Computed values

We ran HSE06 on a titanium–fluorine defect pair (Ti_Hf–F_i) in monoclinic HfO2 (charge -2, spin 1/2, about C1 symmetry, nucleus: Hf with 7 O at 2.04 to 2.25 Å, 3.47 Å from the atom with the most spin) (remark: hardly checked against measurements for such a metal; the isotropic part lacks core polarization) and found that its isotropic hyperfine coupling constant of ¹⁷⁷Hf is 4.93 MHz and its ¹⁷⁷Hf anisotropic hyperfine parameter b (A∥ = a + 2b) is -0.14 MHz.